{"formula": "clean Cu(111) compared with amorphous HfO₂ with an OH density of 6.7 nm⁻²", "case": "initial uptake of dichlorobis(cyclopentadienyl)hafnium after the inhibitor (dimethylamino)trimethylsilane (100 Pa; a full layer wherever it stays), precursor at 10 Pa", "xc": "transition-state theory on r2SCAN+rVV10 (no better than guessing on published processes)", "remark": "this method missed its lab check on sticking probabilities; first steps on ideal surfaces, not a film's selectivity; one patch of a glass that a learned potential made; the limits are for a further step that takes 1 s or no time; this approach missed its lab check on selectivity; uptake on Cu(111) may be too high; uptake on HfO2 is rough", "lower limit of log10 of the uptake rate on Cu(111) over that on HfO2 (150 °C)": 20.8, "lower limit of log10 of the uptake rate on Cu(111) over that on HfO2 (250 °C)": 14.5, "upper limit of log10 of the uptake rate on Cu(111) over that on HfO2 (150 °C)": 24.0, "upper limit of log10 of the uptake rate on Cu(111) over that on HfO2 (250 °C)": 19.9}